Sr2ZrNbO6 (C2/m) / optB88-vdW / density of states N(E) averaged over approximately EF ± 0.2 eV: 0.249 states/eV per atom
PbZnTe2 (Amm2) / rev-vdW-DF2 / density of states N(E) averaged over approximately EF ± 0.2 eV: 0.502 states/eV per atom
SiSn (F-43m), +1.5% biaxial strain in the (111) plane, other dimensions held / PET-OMat-S (machine-learned potential) / lowest zone-center optical phonon frequency (negative if imaginary): 323.4 cm⁻¹
C6H14P4O4Te2 (P-1), +2.4% biaxial strain in the (001) plane, other dimensions held / rVV10 / mean nearest-neighbor separation: 1.371 Å / minimum first-shell coordination distance d_min of Te: 2.051 Å / maximum distance from Te to its first-shell neighbors: 2.051 Å
LuMn2Sn2 (I4/mmm), -1.5% biaxial strain in the (100) plane / hybrid DFT (HSE06) (remark: not the ground state) / density of states N(E) averaged over approximately EF ± 0.2 eV: 0.521 states/eV per atom / maximum local spin moment: 4.360 μB / strain energy: 2.928 meV atom⁻¹ / ⟨σ∥⟩ (tension positive): -1.445 GPa
Ir2Rh4Al3Ga3 (Pmmm), +2.4% uniaxial strain along [100], other dimensions held / DFT (r2SCAN) / mean nearest-neighbor separation: 2.609 Å / minimum first-shell coordination distance d_min of Al: 2.606 Å / maximum distance from Al to its first-shell neighbors: 2.621 Å
Ag4SnBi (F-43m) / SevenNet-l3i5 (machine-learned potential) / Voigt–Reuss–Hill shear modulus: 10.95 GPa / modulus of elasticity (Hill average): 31.10 GPa / second-order elastic constant C11: 74.58 GPa / second-order elastic constant C12: 60.69 GPa / second-order elastic constant C44: 14.86 GPa / polycrystalline Poisson's ratio ν (Hill average): 0.421
Ir8Te5S7 (P1) / DFT (r2SCAN) / volume per atom: 18.8 Å³ per atom
Y3InN2 (P63/mmc) / TM / volume per atom: 18.7 Å³ per atom
C4H9PO4Se (Pc), at 4 GPa / DD-r²SCANH / computed Eg: 6.67 eV
InCoS2 (R-3m) / RPA@r²SCAN (remark: doubtful: it includes the strain energy of another functional's geometry) / heat of formation: -0.42 eV/atom
Ag3AsS3Te (R3m) / DFT (PBEsol) / cell length a: 9.293 Å / cell parameter along the c axis: 10.30 Å / density ρ: 4.025 g/cm3 / mean nearest-neighbor separation: 2.387 Å
Ruddlesden–Popper Sr3Ti2O7 / r²SCAN-L / me*: 0.64 m_e
WV2S2Se4 (P3m1), +1.5% shear strain between [11-20] and [1-100] / N12 / density of states N(E) averaged over approximately EF ± 0.2 eV: 0.508 states/eV per atom / spin polarization around the Fermi energy: -3.84 % / maximum local spin moment: 0.585 μB
WMoRuCo5 (C2), -1.6% uniaxial strain along [010] / DFT (r2SCAN) / density of states N(E) averaged over approximately EF ± 0.4 eV: 0.839 states/eV per atom / strain energy: 4.088 meV atom⁻¹ / uniaxial stress (+ tensile, − compressive): -7.035 GPa
Ba2Y2Sn2O (I4/mmm) / DFT (PBEsol) / heat of formation: -1.47 eV/atom